According to r2SCAN meta-GGA, GeSe2 (Fdd2) (remark: doubtful: it includes the strain energy of another functional's geometry) has an energy of formation of -0.3 eV per atom. Measurements on GeSe2 (phase not stated) find a formation enthalpy of -90 kJ/mol (298 K).
At the WC level, Pd4Au3Sn2 (C2/m) (remark: doubtful: it includes the strain energy of another functional's geometry) shows an energy of formation of -0.3 eV per atom.
At the r2SCAN+rVV10+SOC level, GaPdLa (P-62m) (remark: doubtful: it includes the strain energy of another functional's geometry) shows an energy of formation of -0.9 eV per atom.
At the PET-OMat-S (machine-learned potential) level, AgFeRh4AlGa (I-4m2) shows an energy of formation of -0.4 eV per atom.
According to SevenNet-0 (machine-learned potential), Ti2CoSe4 (C2/m) has an energy of formation of -0.9 eV per atom.
According to r2SCAN meta-GGA, SrCo2N2 (I4/mcm) has an energy of formation of -0.4 eV per atom.
According to mBEEF, Y2IrNi (Fm-3m) (remark: doubtful: it includes the strain energy of another functional's geometry) has an energy of formation of -0.6 eV per atom.
According to HSE06 hybrid DFT, Ti5O (C2/c) (remark: doubtful: it includes the strain energy of another functional's geometry) has an energy of formation of -1.0 eV per atom.
At the SG4 level, Ru2LaSiAs (I4mm) (remark: doubtful: it includes the strain energy of another functional's geometry) shows an energy of formation of -0.9 eV per atom.
According to BLYP, Ca2H3Br (P-3m1) (remark: doubtful: it includes the strain energy of another functional's geometry) has an energy of formation of -1.1 eV per atom.
At the SevenNet-0 (machine-learned potential) level, HfPb2Ba4O8 (I4/mmm) shows an energy of formation of -2.4 eV per atom.
According to optB88-vdW, an atomically thin sheet of Mo3W2S2Se8 (Cm) (number of layers: 1) (remark: doubtful: it includes the strain energy of another functional's geometry) has an energy of formation of -0.6 eV per atom.
At the PET-OMat-S+D3(BJ) (machine-learned potential) level, a sheet of InGeTe3 (P-31m) (1 layer) shows an energy of formation of -0.1 eV per atom.
According to optB88-vdW, Au2Co4Mn2N (I4/mmm) (remark: doubtful: it includes the strain energy of another functional's geometry) has an energy of formation of 0.0 eV per atom.
According to r2SCAN-L, Cu7Au3 (C2/m) (remark: doubtful: it includes the strain energy of another functional's geometry) has an energy of formation of 0.0 eV per atom.
At the PET-MAD-S 1.6 (machine-learned potential) level, GeSnC3 (Imm2) shows an energy of formation of 1.1 eV per atom.